RbFe12Co14Ga4 (P3m1) was studied in r2SCAN, for its lowest face, where its surface energy equals 0.41 J m⁻² and its work function equals 1.84 eV.
Within r2SCAN, for its lowest face, Ti6Hg2O3 (P-3m1) is found to have a surface energy of 0.67 J m⁻² and a work function of 4.65 eV.
Within r2SCAN+rVV10, for its lowest face, Bi6CuZr6S19Cl5 (P21/m) is found to have a surface energy of 0.22 J m⁻² and an ionization potential of the surface of 5.46 eV.
Within r2SCAN+rVV10, for its lowest face, Na4Mg2Sn6B9N9Se16 (P-6m2) is found to have a surface energy of 0.12 J m⁻².
Within r2SCAN, for its lowest face, GaAlW3O12 (P213) is found to have a surface energy of 0.67 J m⁻² and an ionization potential of the surface of 8.38 eV.
Within r2SCAN, for its lowest face, rock-salt ZrN (Fm-3m) is found to have a surface energy of 1.59 J m⁻² and a work function of 2.10 eV. Experiment gives it a work function of 3.9 eV.
BiScTe3 (R3m) was studied in r2SCAN, for its lowest face, where its surface energy equals 0.07 J m⁻².
BiCu2SbS4 (Pmn21) was studied in r2SCAN+rVV10, for its lowest face, where its surface energy equals 0.42 J m⁻².
Within r2SCAN, for its lowest face, Sc37Si30S7 (Cmm2) is found to have a surface energy of 0.38 J m⁻² and a work function of 3.29 eV.
Within r2SCAN+rVV10, for its lowest face, NaHg2AlTe4 (I-42m) is found to have a surface energy of 0.20 J m⁻² and an ionization potential of the surface of 5.66 eV.
NaBa2LaPt2Zn2C12 (P-3m1) was studied in r2SCAN+rVV10, for its lowest face, where its surface energy equals 0.39 J m⁻² and its work function equals 3.52 eV.
Sc13Hf15N29 (R3m) was studied in r2SCAN+rVV10, for its lowest face, where its surface energy equals 0.39 J m⁻² and its work function equals 6.77 eV.
Within r2SCAN, for its lowest face, Ba5PtAuAl18 (P4/nmm) is found to have a surface energy of 0.86 J m⁻² and a work function of 3.52 eV.
Hf8Si8PS7 (P4mm) was studied in r2SCAN, for its lowest face, where its surface energy equals 0.45 J m⁻² and its work function equals 4.87 eV.
Within r2SCAN, for its lowest face, Mn2Fe2Rh5Hg3 (I-4m2) is found to have a surface energy of 0.36 J m⁻² and a work function of 4.10 eV.
CoVO3 (P-1) was studied in r2SCAN+U, for its lowest face, where its surface energy equals 0.92 J m⁻² and its ionization potential of the surface equals 5.55 eV.